InGa2As3 (Cc) was studied in r2SCAN+rVV10, where its magnetic moment per atom equals 0.00 μB per atom.
Within r2SCAN+rVV10, the (010) wurtz-stannite Cu2MgSiSe4 surface is found to have a VBM depth below vacuum of 5.14 eV.
Within DFT (PBEsol), Mn3CoSi4 (R3) is found to have a modulus of elasticity in shear of 144 GPa and a Young modulus of 356 GPa.
Within HSE06 hybrid DFT, Ag18RhN6Se5O18 (P1) is found to have a calculated VBM–CBM gap of 0.92 eV.